First-principles data

Experimentally, SnO (P4/nmm) has an electron affinity of 3.8 eV (printed film about 4 nm thick, UPS).
Task: estimate the HSE06@PBE result for a 2D slab of SnO in #31 (4 layers).
Answer: electron affinity 3.2 eV

Q: What does DFT (LDA) give for the (001) face of ZnSnO3 in #12 (11.6 Å film)?
A: The electron affinity is 6.4 eV.